Calculations on PbSnCS (P3m1) with rev-vdW-DF2 yield a lowest optical phonon at the zone centre (negative if imaginary) of 17.58 cm⁻¹.